{"compound": "Ca3Rh2Zn3", "space_group": "No. 63", "method": "r²SCAN", "ΔEf [eV atom⁻¹]": -0.45}
{"compound": "PdCuZn6", "space_group": "No. 12", "method": "r²SCAN", "ΔEf [eV atom⁻¹]": -0.17}
{"compound": "Gd2SnH2", "space_group": "No. 139", "method": "r²SCAN", "ΔEf [eV atom⁻¹]": -0.79}
{"compound": "YRhAg2", "space_group": "P4/mmm", "method": "r²SCAN", "ΔEf [eV atom⁻¹]": -0.39}
{"compound": "Hf3ZnGa3", "space_group": "No. 12", "method": "r²SCAN", "ΔEf [eV atom⁻¹]": -0.53}
{"compound": "(NH4)2SO3·H2O", "space_group": "No. 14", "measured": "formation enthalpy -284.22 kcal/mol for (NH4)2SO3(H2O), or -0.725 eV/atom (298 K)", "method": "r2SCAN+rVV10", "ΔEf [eV atom⁻¹]": -0.83}
{"compound": "Ba8RhIr2", "space_group": "C2/m", "method": "r2SCAN+rVV10", "ΔEf [eV atom⁻¹]": -0.14}
{"compound": "LiCr2PaO8", "space_group": "No. 119", "method": "r²SCAN", "ΔEf [eV atom⁻¹]": -2.50}